Within ωB97X-D3(BJ), the gas-phase oxidative addition Rh(MeCp) + HBr → RhH(MeCp)Br is found to have a q_Hirshfeld(Rh) in the product of 0.28 e.
Within ωB97X-D3(BJ), the gas-phase oxidative addition of HF to RhCl(PF3) to form RhHClF(PF3) is found to have a q_Hirshfeld(Rh) in the product of 0.42 e.
Within ωB97X-D3(BJ), the gas-phase oxidative addition of HBr to Rh(CH2CHCH2)(CO)2 to form RhH(CH2CHCH2)Br(CO)2 (remark: the path may end in a higher isomer of the product) is found to have a q_Hirshfeld(Rh) in the product of 0.31 e.